Computed values

HSE12s predicts that SrScSb (I4/mmm) has a DOS within ~0.4 eV of EF of 0.836 states/eV per atom. r²SCAN+rVV10 predicts that the neutral O_i defect in Mn2Ni3Ge (R-3m) (periodic cell with 24 atoms) has a DOS within ~0.4 eV of EF of 0.491 states/eV per atom, an electron spin polarization in an energy window around EF of -10.66 %, a net μ_spin per cell of 35.44 μB and a highest spin moment of any atom of 3.999 μB. DFT-PBEsol gives the neutral Va_Se defect (site 3 of 3) in LaY4Se5 (R-3m) (periodic cell with 30 atoms) a DOS within ~0.4 eV of EF of 0.518 states/eV per atom. MS-B86bl gives Pt substituting for Pd in PdAl2 (Fm-3m) (25% Pt) (remark: doubtful) a DOS within ~0.4 eV of EF of 0.331 states/eV per atom. HSE12s predicts that the Sb_Ta defect in γ′-TaCo3 (dopant: Sb, 12.5%) has a DOS within ~0.4 eV of EF of 0.347 states/eV per atom. DFT-HSE06 predicts that the Si_Ga defect in Pt2Ga2Al (P-3m1) (on 1 of 18 sublattice sites) has a DOS within ~0.4 eV of EF of 0.161 states/eV per atom. SOGGA predicts that the Bi_Mo defect (3-fold site) in MoReS3Te (Pm) (on 1 of 4 sublattice sites) has a DOS within ~0.4 eV of EF of 0.411 states/eV per atom. HSE12s gives the In_Si defect in Hf4SiN2 (Cmcm) (on 1 of 4 sublattice sites) a DOS within ~0.4 eV of EF of 0.324 states/eV per atom. DFT-r2SCAN gives the Cd_Cu defect in La2AuCu2 (P4/mbm) (on 1 of 12 sublattice sites) a DOS within ~0.4 eV of EF of 0.777 states/eV per atom. DFT (LDA) predicts that Hf2V3Co (R-3m) has a DOS within ~0.4 eV of EF of 1.088 states/eV per atom. rVV10 gives the Ta_Mn defect in Ge2MnSe4 (R-3m) (on 1 of 4 sublattice sites) a DOS within ~0.4 eV of EF of 0.403 states/eV per atom, an electron spin polarization in an energy window around EF of 24.49 %, a net μ_spin per cell of 10.38 μB and a highest spin moment of any atom of 3.452 μB. DFT-PBEsol predicts that Ti17CuAg9 (I4mm) has a DOS within ~0.4 eV of EF of 0.821 states/eV per atom. DFT-PBEsol gives the Ru_Co defect in L21 TiCo2Ga (on 1 of 16 sublattice sites) a DOS within ~0.4 eV of EF of 0.586 states/eV per atom, an electron spin polarization in an energy window around EF of 32.24 %, a net μ_spin per cell of 6.771 μB and a highest spin moment of any atom of 0.642 μB. mBEEF gives a neutral Cu vacancy in PdCuIn4 (I422) (24-atom cell) a DOS within ~0.4 eV of EF of 0.400 states/eV per atom. vdW-DF3-opt2 gives the neutral N_i defect in ScZr2Al (P4/mmm) (periodic cell with 32 atoms) a DOS within ~0.4 eV of EF of 0.934 states/eV per atom. DFT (LDA) gives V4Ni5 (I4/mmm) a DOS within ~0.4 eV of EF of 1.187 states/eV per atom.